- TiPdGe (F-43m), +1.5% biaxial strain in the (110) plane, other dimensions held: r²SCAN lowest optical phonon at the zone centre (negative if imaginary) 191.6 cm⁻¹
- Cd2Hg2ZnSe5 (Cm), +0.75% biaxial strain parallel to (001): PBEsol lowest optical phonon at the zone centre (negative if imaginary) 23.58 cm⁻¹
- Mg2Pt4Zn2B (I4/mmm): PBEsol lowest optical phonon at the zone centre (negative if imaginary) 68.52 cm⁻¹, resistivity from phonons at 300 K (in the basal plane) 19.64 μΩ cm, resistivity from phonons at 300 K (along c) 12.11 μΩ cm, electron-phonon coupling constant λ 0.438, electrons' mean free path at 300 K 10.79 nm
- MgP2 (Pna2_1): MACE-MPA-0 (machine-learned potential) lowest optical phonon at the zone centre (negative if imaginary) 58.09 cm⁻¹